First-principles data

1. wurtzite GaN in P63mc, As on N's site next to B on Ga's site, net spin 1 μB at charge +1 and 0 μB at charge 0: HSE06 + one-dimensional multiphonon theory (remark: from an extrapolated curve; near or past the s-wave limit, so it only shows fast capture; such values missed their lab check badly, and real capture can be far faster) direct multiphonon capture cross-section at 300 K (hole capture at charge 0) 7.5e-14 cm², direct multiphonon capture cross-section at 150 K (hole capture at charge 0) 1.1e-13 cm², direct multiphonon capture cross-section at 450 K (hole capture at charge 0) 5.9e-14 cm², direct multiphonon capture coefficient at 300 K (hole capture at charge 0) 7.5e-07 cm³/s, activation energy of the capture cross-section near 300 K (hole capture at charge 0) -0.01 eV
2. amorphous SiO2 with a surface concentration of 1.4 free –OH sites/nm², etch step (*O)3Si(OH) + HF(g) + NH3(g) → (*O)2SiF(OH) + *OH + NH3(g) (HF breaking the Si-O back bond, with NH3 as the proton's relay), at the Si that starts bonded to O at 1.62, O at 1.64, O at 1.64 and O at 1.66 Å, whose 1.66 Å bond breaks, 1.45 nm² cell: HSE06-D3(BJ)//r2SCAN+rVV10 (remark: not checked against measurements; one patch of a glass that a learned potential made; one site of one small amorphous model; the surface is metastable, as it has a lower form) co-adsorption energy of both molecules before reaction (negative if bound) -2.05 eV, reaction energy (from the separated reactants to the separated products) -2.13 eV, reaction energy (from the separated reactants to the separated products, at the best site found) -2.21 eV, reaction energy (from the separated reactants to the adsorbed products, before desorption) -2.87 eV, desorption energy of the gaseous product 0.73 eV
3. monoclinic HfO2 in P21/c, monoclinic, v_{O}–v_{O}, on the O site with 4 Hf neighbours at a mean 2.20 Å and the O site with 4 Hf neighbours at a mean 2.20 Å, net spin 1 μB at charge -1 and 0 μB at charge -2: HISS (remark: the spin is unsure; such barriers missed their lab check, and real ones can be far lower) classical capture barrier from the configuration-coordinate curves (electron capture at charge -1) 0.01 eV, Marcus capture barrier (electron capture at charge -1) 0.01 eV
4. orthorhombic Sb2Se3 in Pnma, orthorhombic, N_{Se} defect, on the 4c site with 3 Sb neighbours at a mean 2.87 Å, with the pure elements as reservoirs: r2SCAN+rVV10 with HSE06 band edges (remark: not checked against measurements) formation energy with Fermi level in mid gap 2.01 eV, most stable charge with Fermi level in mid gap -1 e
5. Ta4N5 in I4/m, La migration by the interstitial mechanism: optB86b-vdW on r2SCAN geometries (remark: not checked against measurements; a lower path may be missing) migration barrier (along [001]) 5.19 eV, upper bound on the migration barrier (in all three dimensions) 5.19 eV, solution energy at the highest saddle (against bulk La) 7.57 eV
6. initially bare rutile TiO2(110), after replacing 5.2 O per nm² by S, reaction O(surface) + H2S(g) → S(surface) + H2O(g), 1.15 nm² cell: rev-vdW-DF2//r2SCAN+rVV10 (remark: not checked against measurements; sensitive to the slab's thickness) mean reaction energy (from zero up to this coverage) 0.63 eV, mean reaction energy (from 3.5 per nm² up to this coverage) 0.74 eV
7. polar orthorhombic ZrO2 (space group 29) with cation-site Ba at 6.25% and compensating O vacancies on 3.12% of the O sublattice, (001) film at 0% biaxial strain, one quasi-random Zr30Ba2O62 cell, uniform polarization reversal with oxygen crossing the cation planes, through Pbcm: DFT (LDA) (remark: the same calculation in r2SCAN+rVV10 missed its lab check; real films switch at far lower fields) intrinsic coercive field from the path's steepest slope (forward) 15.7 MV/cm, intrinsic coercive field from the path's steepest slope (backward) 15.7 MV/cm
8. Ru solute atom in the [001]-tilt Σ5 (310) symmetric grain boundary of bcc W, one solute atom per 0.79 nm²: RPBE (remark: only its sign in r2SCAN was checked against measurements) Rice-Wang change in the work of separation per solute atom (negative if embrittling) (solute left where the cleavage finds it) -0.51 eV
9. O at an interstitial site in amorphous Ga-Zn oxide (Ga:Zn = 5:1 at. ratio): DFT (r2SCAN) (remark: a learned potential made the glass; not checked against measurements; it may sooner change its charge at most sites; a lower hop is often missed) standard deviation over sites of the lowest single-hop barrier (charge 0, the O-O bond passes to another pair of O) 0.21 eV
10. a single Ag adatom on Ru(0001) under 3% of biaxial compression: r2SCAN+rVV10 (remark: not checked against measurements) hopping diffusion barrier in the easiest direction 0.062 eV
11. the reaction O2* → 2 O* on Ir(111) precovered with 3.1 acac per nm², 1.61 nm² cell, acac: acetylacetonate: rev-vdW-DF2 (remark: this method missed its lab check on clean surfaces' barriers; the layer rearranges into a lower form than its reference; the layer has a lower arrangement that the search missed; counts from the reactant's rearranged layer; the search may have missed a lower arrangement of the layer) reverse activation barrier from the separately adsorbed products 2.27 eV
12. Si3Ge:Te (P-4m2, [Te] = 3.8×10²⁰ cm⁻³, 1.04% of Si sites), ordered alloy, periodic array of neutral dopants, site beside 2 Si and 2 Ge, at the undoped r2SCAN lattice, site symmetry mm2, no spin-orbit coupling: LAK on r2SCAN geometries (remark: the same calculation in HSE06 missed its lab check; another form is close in energy, and other methods may prefer it; its carriers are neither clearly free nor bound) theoretical change in the band gap on doping (between the host-like band edges) -0.027 eV